{"formula": "monoclinic Ba1 O3 Si1", "sg": "P2₁/c", "xc": "DFT (r2SCAN)", "calculated minimum direct band gap [eV]": 5.49}
{"formula": "monoclinic Cs1 Ni1 S3 Ta1", "sg": "P2₁/m", "xc": "DFT (r2SCAN)", "L*": 60, "CIELAB a*": -4, "b* coordinate in CIELAB colour space": 3, "CIELAB chroma C*": 5}